r2SCAN + transition-state theory gives fluorine interstitial defect in a-In-Ga-O, In/Ga = 1/1 (mean across sites) (remark: a learned potential made the glass; not checked against measurements; a lower hop is often missed; one hop doesn't show how mobile it is) a lg of the lowest-barrier F migration-hop rate in s⁻¹, charge -1, at 100 °C of -0.6, a lg of the lowest-barrier F migration-hop rate in s⁻¹, charge -1, at 250 °C of 3.2 and a lg of the lowest-barrier F migration-hop rate in s⁻¹, charge -1, at 400 °C of 5.4.